Simulation summary

formula	space group	theory	energy of formation [eV per atom]
NbWNi6	Pmm2	DFT-r2SCAN	-0.18
monoclinic NpHCl5	C2/c	r2SCAN+rVV10	-1.69
Sr2Ag12Zn5	R-3m	DFT-r2SCAN	-0.13
orthorhombic Ta4W3Pt	Pmmm	DFT-r2SCAN	-0.23
orthorhombic Zr2ZnIn5	Pbam	DFT-r2SCAN	-0.31
TiVMo14	Cmmm	DFT-r2SCAN	-0.07
orthorhombic YbAsS	Pnma	DFT-r2SCAN	-1.54
tetragonal Pt4CuAl3	I4/mmm	DFT-r2SCAN	-0.90